Simulation summary

Calculations on orthorhombic SrB$_4$O$_7$ (strontium tetraborate) (space group Pmn2$_1$, #31) with HSE06 yield a magnetic moment of 0.0 μB/atom. With r2SCAN+U, we obtain for tetragonal Ca$_{15}$Cu$_{16}$FeO$_{32}$ (space group I4/mmm, #139) (remark: the magnetic order is undecided) a magnetic moment of 0.1 μB/atom. Calculations on tetragonal MgAl$_2$Te$_4$ (space group I$\bar{4}$, #82) with r2SCAN+rVV10 yield a magnetic moment of 0.0 μB/atom. Calculations on Y5AsSe4 (space group Immm) with r2SCAN+rVV10 yield a magnetic moment of 0.0 μB/atom. Calculations on monoclinic CrNb$_3$Se$_{10}$ (space group Cm, #8) with r2SCAN+rVV10 (remark: the magnetic order is undecided) yield a magnetic moment of 0.2 μB/atom. Calculations on KV3O7 (space group Pmmn) with r2SCAN (remark: the magnetic order is undecided) yield a magnetic moment of 0.2 μB/atom. With r2SCAN+rVV10, we obtain for cubic Ca$_3$Zn$_3$Te$_2$O$_{12}$ (space group Ia$\bar{3}$d, #230) a magnetic moment of 0.0 μB/atom. With HSE06, we obtain for Na2TiTeO6 (space group R3) a magnetic moment of 0.0 μB/atom. Calculations on monoclinic Cs$_2$Pb$_2$Se$_3$ (space group C2/c, #15) with r2SCAN+rVV10 yield a magnetic moment of 0.0 μB/atom. With r2SCAN+rVV10, we obtain for rhombohedral CuGePS (space group R3m, #160) a magnetic moment of 0.0 μB/atom. With r2SCAN, we obtain for Ag2HgGeO4 (space group Fmm2) a magnetic moment of 0.0 μB/atom. Calculations on hexagonal InAlO$_3$ (space group P6$_3$/mmc, #194) with HSE06 yield a magnetic moment of 0.0 μB/atom. Calculations on Cu2InAlSe4 (space group I-4) with HSE06 yield a magnetic moment of 0.0 μB/atom. With r2SCAN, we obtain for Ba3In(BO3)3 (space group R-3) a magnetic moment of 0.0 μB/atom. Calculations on monoclinic NaBa$_4$B$_{10}$O$_{18}$ClF$_2$ (space group P2$_1$/c, #14) with r2SCAN yield a magnetic moment of 0.0 μB/atom. With r2SCAN, we obtain for half-Heusler ScNiSb (space group F-43m) a magnetic moment of 0.0 μB/atom.